At the HSE06 + SOC level, hole transport in AlInP2 (space group P-4m2) shows a Seebeck coefficient at 600 K (doping 1e+18 per cm³) of 599 μV/K, a Seebeck coefficient at 600 K (doping 1e+19 per cm³) of 403 μV/K, a Seebeck coefficient at 600 K (doping 1e+20 per cm³) of 220 μV/K and a Seebeck coefficient at 600 K (doping 1e+21 per cm³) of 96 μV/K.

According to HSE06, the Fe(2p3/2) photoemission peak of Fe3Ca3N5 (space group P-1) has a binding energy from the valence band top of 706.53 eV.

At the r²SCAN + SOC level, electrons in MgGa2O4 (space group P4122) shows a Seebeck coefficient at 900 K (doping 1e+18 per cm³) of -484 μV/K, a Seebeck coefficient at 900 K (doping 1e+19 per cm³) of -289 μV/K and a Seebeck coefficient at 900 K (doping 1e+20 per cm³) of -118 μV/K.

At the r²SCAN + SOC level, n-type carriers in Ca3AsBr3 (space group Pm-3m) shows a Seebeck coefficient at 300 K (doping 1e+18 per cm³) of -520 μV/K, a Seebeck coefficient at 300 K (doping 1e+19 per cm³) of -324 μV/K, a Seebeck coefficient at 300 K (doping 1e+20 per cm³) of -144 μV/K and a Seebeck coefficient at 300 K (doping 1e+21 per cm³) of -42 μV/K.

According to HSE06 + SOC, n-type carriers in SnCuAsS4 (space group Imma) has a highest power factor over relaxation time (300 K) of 5.1 ×10¹⁰ W/(m K² s), a highest power factor over relaxation time (600 K) of 15 ×10¹⁰ W/(m K² s) and a highest power factor over relaxation time (900 K) of 26 ×10¹⁰ W/(m K² s).

According to r2SCAN, Re6Sr2S11 (space group R-3c) (300 K) has a median free path (heat carriers) of 51 nm, a median speed (heat carriers) of 2.0 km/s and a median lifetime (heat carriers) of 23 ps.

At the r2SCAN level, arsenopyrite-type rhodium diphosphide (600 K) shows a frequency below which heat is carried in 100 nm grains (50%) of 124 cm-1 and a frequency below which heat is carried in 100 nm grains (90%) of 225 cm-1.

According to r²SCAN + SOC, electrons in GaAl2As3 (space group Cc) has a Seebeck coefficient at 900 K (doping 1e+18 per cm³) of -654 μV/K, a Seebeck coefficient at 900 K (doping 1e+19 per cm³) of -456 μV/K, a Seebeck coefficient at 900 K (doping 1e+20 per cm³) of -267 μV/K and a Seebeck coefficient at 900 K (doping 1e+21 per cm³) of -124 μV/K.

According to r2SCAN, AlMgLiH6 (space group P321) has an energy above hull of 0.0 meV/atom, a cohesive energy of 2.57 eV/atom and a density of 1.35 g/cm³.

According to r²SCAN + SOC, hole transport in Ag2TeS3 (space group Cc) has a Seebeck coefficient at 600 K (doping 1e+18 per cm³) of 732 μV/K, a Seebeck coefficient at 600 K (doping 1e+19 per cm³) of 534 μV/K, a Seebeck coefficient at 600 K (doping 1e+20 per cm³) of 338 μV/K and a Seebeck coefficient at 600 K (doping 1e+21 per cm³) of 158 μV/K.

At the r²SCAN+rVV10 level, SnAg2SrSe2S2 (space group C2) (300 K) shows a frequency below which heat is carried (50%) of 28 cm-1 and a frequency below which heat is carried (90%) of 103 cm-1.

At the r2SCAN level, SrGeF6 (space group R-3) shows a highest phonon frequency of 669 cm-1, a highest longitudinal phonon frequency at gamma of 669 cm-1, a mean phonon frequency of 292 cm-1, a Debye temperature of the mean phonon frequency of 561 K, a widest phonon gap of 94 cm-1 and a zero point energy of 54.4 meV/atom.